Computed values

face-centered cubic Ir, applied [110]–[001] shear of +3% by GFN1-xTB (tight binding) -> strain-induced change in total energy 5.667 meV/atom, tangential stress 3.575 GPa
Pb5Mg2Se2Te5 in R3m, +1.5% biaxial strain in the (0001) plane, other dimensions held by GFN1-xTB (tight binding) -> strain-induced change in total energy 5.731 meV/atom, direction-averaged in-plane stress σ_ip (positive for tension) 2.243 GPa
CoIrPt₄Al₈ in #12, ε_biax = -2.4% in the (010) plane, all other strains zero by PET-OMAD-S (machine-learned potential) -> strain-induced change in total energy 22.32 meV/atom, direction-averaged in-plane stress σ_ip (positive for tension) -10.69 GPa
CsBiSSe in #160, under biaxial strain of +0.8% in the (0001) plane by PET-OMat-S (machine-learned potential) -> strain-induced change in total energy 0.759 meV/atom, direction-averaged in-plane stress σ_ip (positive for tension) 0.450 GPa
Zr₃NO in #148, applied [11̄00]–[0001] shear of +2.25% by MACE-MPA-0 (machine-learned potential) -> strain-induced change in total energy 1.957 meV/atom, tangential stress 1.879 GPa
cubic TiS₂, under biaxial strain of +1% in the (110) plane by r2SCAN-L -> strain-induced change in total energy 1.014 meV/atom, direction-averaged in-plane stress σ_ip (positive for tension) 1.123 GPa
FeRuPt₄Ni₄ in #99, under biaxial strain of +0.75% in the (110) plane by HSE06 (remark: doubtful) -> strain-induced change in total energy -0.251 meV/atom, direction-averaged in-plane stress σ_ip (positive for tension) 1.197 GPa
Hg₃SSe₂ in #156, [0001] axis strained uniaxially by -1% by r2SCAN -> strain-induced change in total energy 0.541 meV/atom, longitudinal stress in uniaxial tension (+) or compression (−) -0.583 GPa
InGa4P4Sb in Imm2, +2% biaxial strain in the (001) plane, other dimensions held by PBEsol -> strain-induced change in total energy 8.295 meV/atom, direction-averaged in-plane stress σ_ip (positive for tension) 2.968 GPa
α-Bi₂SeO₅, ε_biax = +4.5% in the (010) plane, all other strains zero by PET-OMat-S+D3(BJ) (machine-learned potential) -> strain-induced change in total energy 20.60 meV/atom, direction-averaged in-plane stress σ_ip (positive for tension) 3.808 GPa
Cu2CdSiS4 in Pmn21, -0.75% biaxial strain in the (010) plane by SevenNet-l3i5 (machine-learned potential) -> strain-induced change in total energy 0.772 meV/atom, direction-averaged in-plane stress σ_ip (positive for tension) -0.844 GPa
CdClI in #11, +3.6% [001] uniaxial strain, lateral dimensions fixed by LDA (remark: doubtful: it relaxed to a cell whose proportions differ from the given one's by over 8%) -> strain-induced change in total energy 6.662 meV/atom, longitudinal stress in uniaxial tension (+) or compression (−) 2.082 GPa
Ti₂Cu₃ in #139, under biaxial strain of -0.5% in the (001) plane by EAM (force field) -> strain-induced change in total energy 0.103 meV/atom, direction-averaged in-plane stress σ_ip (positive for tension) -0.256 GPa
Ba₃SrTaNbO₉ in #156, under biaxial strain of +1% in the (0001) plane by r2SCAN -> strain-induced change in total energy 1.696 meV/atom, direction-averaged in-plane stress σ_ip (positive for tension) 1.874 GPa
Mg₂CdZnO₄ in #156, ε_biax = +2.4% in the (0001) plane, all other strains zero by PET-MAD-S 1.6 (machine-learned potential) -> strain-induced change in total energy 11.66 meV/atom, direction-averaged in-plane stress σ_ip (positive for tension) 5.786 GPa
Bi₂TeI in #166, ε_biax = -2.4% in the (0001) plane, all other strains zero by rev-vdW-DF2 -> strain-induced change in total energy 9.460 meV/atom, direction-averaged in-plane stress σ_ip (positive for tension) -1.756 GPa
ZnSnP₁₄ in #62, [010] axis strained uniaxially by -3% by PET-MAD-S 1.6 (machine-learned potential) -> strain-induced change in total energy 10.36 meV/atom, longitudinal stress in uniaxial tension (+) or compression (−) -5.184 GPa
Sn6Ge5Si5 in P3m1, +1% biaxial strain in the (0001) plane by PET-OMat-S+D3(BJ) (machine-learned potential) -> strain-induced change in total energy 1.863 meV/atom, direction-averaged in-plane stress σ_ip (positive for tension) 1.086 GPa
alpha-BeO, applied [112̄0]–[11̄00] shear of +1.8% by PBEsol -> strain-induced change in total energy 1.083 meV/atom, tangential stress 2.814 GPa
Sr3SiO in Pnma, +2.4% biaxial strain in the (001) plane, other dimensions held by MACE-MPA-0 (machine-learned potential) -> strain-induced change in total energy 9.415 meV/atom, direction-averaged in-plane stress σ_ip (positive for tension) 2.274 GPa
orthorhombic SiS₂, +2% [001] uniaxial strain, lateral dimensions fixed by rev-vdW-DF2 (remark: doubtful: it relaxed to a cell whose proportions differ from the given one's by over 8%) -> strain-induced change in total energy 3.652 meV/atom, longitudinal stress in uniaxial tension (+) or compression (−) 2.612 GPa
SnS in #11, ε_biax = +3% in the (010) plane, all other strains zero by PET-MAD-S 1.6 (machine-learned potential) -> strain-induced change in total energy 6.122 meV/atom, direction-averaged in-plane stress σ_ip (positive for tension) 1.133 GPa
Ga2Mg5Bi in I4/mmm, +0.8% biaxial strain in the (001) plane by PET-OMAD-S (machine-learned potential) -> strain-induced change in total energy 0.431 meV/atom, direction-averaged in-plane stress σ_ip (positive for tension) 0.395 GPa
Ba₂CuAg₃O₄ in #12, under biaxial strain of +2.4% in the (001) plane by r2SCAN -> strain-induced change in total energy 5.919 meV/atom, direction-averaged in-plane stress σ_ip (positive for tension) 2.345 GPa